compound	space group	system	theory	electron affinity [eV]	lab value
arsenic triselenide	No. 14	sheet, 3L	PBE+D3(BJ)	4.01	-
vacancy-ordered double perovskite cesium tellurium chloride(111)	No. 225	t<sub>film</sub> = 6.0 Å	DFT (PBEsol)	3.34	-
zirconium hafnium selenide ZrHfSe<sub>4</sub>	No. 119	(100)-oriented surface, t<sub>film</sub> = 5.3 Å	DFT (PBEsol)	5.07	-
YPtBi	F-43m	(110) surface, 11.9 Å film	r2SCAN meta-GGA	3.58	-
MgZn<sub>2</sub>S<sub>2</sub>Se(11-20)	No. 156	t<sub>film</sub> = 4.0 Å	HSE06@PBE	3.10	-
silicon(001)	-	6.8 Å thick hydrogen-passivated film	DFT-LDA	3.83	-
Sn<sub>2</sub>GeSeTe<sub>2</sub>(11-20)	No. 156	t<sub>film</sub> = 8.7 Å	DFT (PBE)	3.99	-
zinc-blende GaAs	F-43m	(110) surface, 12.1 Å film	LAK	3.83	electron affinity 4.07 eV (single crystal, (110) face, photoelectric threshold minus gap)